Simulation summary

Task: estimate the HSE06 on r2SCAN geometries result for an In atom (bonded to 6 O; 3.69 Å from the defect) at an O vacancy holding two H (charge +2; as one H on metal and a hydroxyl; the missing O was bonded to 1 In, 1 Ga and 2 Zn; nearest metals In at 2.0 Å, Zn at 2.2 Å, Zn at 2.4 Å, Ga at 2.6 Å and Zn at 3.5 Å) in a-In–Ga–Zn–O with cation ratio In:Ga:Zn = 1:1:2 (remark: such values missed their lab check, which had only other elements; a learned potential made the glass; includes a lasting rearrangement of the glass).
Answer: ¹¹⁵In nuclear quadrupole coupling constant (C_Q) 196 MHz

Q: What does r²SCAN give for an In atom (bonded to 6 O; 3.41 Å from the defect) at an O vacancy holding one H (charge +1; as H on metal; the missing O was bonded to 3 In; nearest metals In at 2.0 Å, In at 2.3 Å, In at 2.4 Å, In at 3.1 Å and In at 3.6 Å) in a-In–Ga–Zn–O with cation ratio In:Ga:Zn = 10:1:1 (remark: such values missed their lab check, which had only other elements; a learned potential made the glass)?
A: The ¹¹⁵In nuclear quadrupole coupling constant (C_Q) is -222 MHz and the quadrupolar asymmetry parameter η_Q is 0.59.

Task: estimate the LAK on r2SCAN geometries result for an In atom (bonded to 6 O at 2.06 to 2.29 Å) in amorphous In-Ga-Zn oxide (In:Ga:Zn = 5:1:3) (defect-free, quenched sample 4) (remark: such values missed their lab check, which had only other elements; a learned potential made the glass; the sign means little, as η is near 1).
Answer: ¹¹⁵In nuclear quadrupole coupling constant (C_Q) -176 MHz

Task: estimate the HSE06 on r2SCAN geometries result for an In atom (bonded to 4 O and 1 H; to 5 O without the defect; 1.82 Å from the defect) at an O vacancy holding two H (charge 0; as two H on metals; the missing O was bonded to 2 In, 1 Ga and 1 Zn; nearest metals In at 2.1 Å, Zn at 2.2 Å, Ga at 2.3 Å, In at 2.6 Å and Zn at 3.0 Å) in amorphous InGaZnO4 (remark: such values missed their lab check, which had only other elements; a learned potential made the glass).
Answer: ¹¹⁵In nuclear quadrupole coupling constant (C_Q) -181 MHz

Task: estimate the HSE06 on r2SCAN geometries result for an In atom (bonded to 5 O; 2.51 Å from the defect) at interstitial H (charge +1; as a hydroxyl; nearest metals Ga at 2.3 Å, In at 2.5 Å, In at 2.5 Å, Ga at 2.7 Å and Ga at 2.9 Å) in indium gallium oxide (amorphous, 1 In per 2 Ga) (remark: such values missed their lab check, which had only other elements; a learned potential made the glass).
Answer: ¹¹⁵In nuclear quadrupole coupling constant (C_Q) -298 MHz

Q: What does HSE06 on r2SCAN geometries give for an In atom (bonded to 5 O; 3.49 Å from the defect) at an O vacancy holding one H (charge -1; as H on metal; the missing O was bonded to 2 Ga and 1 Zn; nearest metals Ga at 1.7 Å, Ga at 1.9 Å, Zn at 2.4 Å, Ga at 2.6 Å and Ga at 3.7 Å) in a-In–Ga–Zn–O with cation ratio In:Ga:Zn = 2:1:1 (remark: such values missed their lab check, which had only other elements; a learned potential made the glass; the structure isn't a minimum in HSE06; metals trap two of the electrons, and in HSE06 such forms are almost never as stable as charge +1)?
A: The ¹¹⁵In nuclear quadrupole coupling constant (C_Q) is -354 MHz.

Q: What does LAK on r2SCAN geometries give for an In atom (bonded to 5 O; to 6 O without the defect; 2.30 Å from the defect) at an O vacancy holding one H (charge +1; as H on metal; the missing O was bonded to 2 In and 1 Ga; nearest metals Ga at 1.7 Å, In at 2.2 Å, In at 2.3 Å, Zn at 2.7 Å and Zn at 3.5 Å) in a-In–Ga–Zn–O with cation ratio In:Ga:Zn = 4:2:3 (remark: such values missed their lab check, which had only other elements; a learned potential made the glass)?
A: The ¹¹⁵In nuclear quadrupole coupling constant (C_Q) is 214 MHz.

Q: What does r²SCAN give for an In atom (bonded to 4 O; 1.82 Å from the defect) at an O vacancy holding one H (charge -1; as H on metal; the missing O was bonded to 3 In and 1 Ga; nearest metals Ga at 1.7 Å, In at 1.8 Å, In at 2.5 Å, Ga at 3.6 Å and Ga at 3.7 Å) in amorphous In-Ga oxide (In:Ga = 1:1) (remark: such values missed their lab check, which had only other elements; a learned potential made the glass; metals trap two of the electrons, and in HSE06 such forms are almost never as stable as charge +1)?
A: The ¹¹⁵In nuclear quadrupole coupling constant (C_Q) is 296 MHz and the quadrupolar asymmetry parameter η_Q is 0.33.

Q: What does r²SCAN give for an In atom (bonded to 5 O; to 6 O without the defect; 2.42 Å from the defect) at an O vacancy holding two H (charge 0; as two H on metals; the missing O was bonded to 2 In and 1 Ga; nearest metals Ga at 1.8 Å, In at 2.1 Å, In at 2.4 Å, Ga at 3.4 Å and Zn at 3.5 Å) in a-In–Ga–Zn–O with cation ratio In:Ga:Zn = 3:1:2 (remark: such values missed their lab check, which had only other elements; a learned potential made the glass)?
A: The ¹¹⁵In nuclear quadrupole coupling constant (C_Q) is -193 MHz and the quadrupolar asymmetry parameter η_Q is 0.14.

Q: What does HSE06 on r2SCAN geometries give for an In atom (bonded to 5 O at 2.06 to 2.28 Å) in a-In–Ga–Zn–O with cation ratio In:Ga:Zn = 2:2:1 (defect-free, quenched sample 3) (remark: such values missed their lab check, which had only other elements; a learned potential made the glass)?
A: The ¹¹⁵In nuclear quadrupole coupling constant (C_Q) is -191 MHz.

Task: estimate the r²SCAN result for an In atom (bonded to 7 O; 3.79 Å from the defect) at an O vacancy holding two H (charge 0; as two H on metals; the missing O was bonded to 4 In; nearest metals In at 2.1 Å, In at 2.2 Å, In at 2.6 Å, In at 2.6 Å and In at 3.5 Å) in indium gallium oxide (amorphous, 2 In per 1 Ga) (remark: such values missed their lab check, which had only other elements; a learned potential made the glass).
Answer: ¹¹⁵In nuclear quadrupole coupling constant (C_Q) 235 MHz and quadrupolar asymmetry parameter η_Q 0.63

Q: What does r²SCAN give for an In atom (bonded to 5 O; 3.89 Å from the defect) at interstitial H (charge +1; as a hydroxyl; nearest metals In at 2.6 Å, In at 2.7 Å, Zn at 2.9 Å, In at 2.9 Å and In at 3.1 Å) in a-In–Ga–Zn–O with cation ratio In:Ga:Zn = 3:1:1 (remark: such values missed their lab check, which had only other elements; a learned potential made the glass)?
A: The ¹¹⁵In nuclear quadrupole coupling constant (C_Q) is -200 MHz and the quadrupolar asymmetry parameter η_Q is 0.68.

Q: What does HSE06 on r2SCAN geometries give for an In atom (neighbours O at 2.11, 2.14, 2.14, 2.23 and 2.25 Å; nearest metal In at 2.96 Å; 3.76 Å from the defect) at an O vacancy (charge +2; the missing O was bonded to 4 In and 1 Ga; nearest metals Ga at 2.2 Å, In at 2.2 Å, In at 2.4 Å, In at 2.5 Å and In at 2.6 Å) in indium gallium oxide (amorphous, 3 In per 1 Ga) (remark: such values missed their lab check, which had only other elements; a learned potential made the glass; includes a lasting rearrangement of the glass; the sign means little, as η is near 1)?
A: The ¹¹⁵In nuclear quadrupole coupling constant (C_Q) is -215 MHz and the quadrupolar asymmetry parameter η_Q is 0.94.

Q: What does LAK on r2SCAN geometries give for an In atom (bonded to 6 O; 2.98 Å from the defect) at interstitial H (charge -1; as a hydroxyl; nearest metals Zn at 2.2 Å, In at 2.4 Å, Zn at 2.5 Å, In at 2.6 Å and Zn at 2.6 Å) in amorphous In-Zn oxide (In:Zn = 1:3) (remark: such values missed their lab check, which had only other elements; a learned potential made the glass; it may ionize in a larger cell; metals trap two of the electrons, and in HSE06 such forms are almost never as stable as charge +1; includes a lasting rearrangement of the glass; the sign means little, as η is near 1)?
A: The ¹¹⁵In nuclear quadrupole coupling constant (C_Q) is -78 MHz.

Task: estimate the LAK on r2SCAN geometries result for an In atom (bonded to 6 O at 2.12 to 2.27 Å) in amorphous In-Zn oxide (In:Zn = 1:5) (defect-free, quenched sample 2) (remark: such values missed their lab check, which had only other elements; a learned potential made the glass).
Answer: ¹¹⁵In nuclear quadrupole coupling constant (C_Q) 89 MHz

Q: What does r²SCAN give for an In atom (bonded to 6 O; 3.60 Å from the defect) at an O vacancy holding two H (charge 0; as two H on metals; the missing O was bonded to 3 In and 1 Zn; nearest metals In at 2.1 Å, In at 2.1 Å, In at 2.1 Å, In at 3.3 Å and In at 3.8 Å) in a-In–Ga–Zn–O with cation ratio In:Ga:Zn = 4:1:1 (remark: such values missed their lab check, which had only other elements; a learned potential made the glass; includes a lasting rearrangement of the glass)?
A: The ¹¹⁵In nuclear quadrupole coupling constant (C_Q) is 75 MHz and the quadrupolar asymmetry parameter η_Q is 0.30.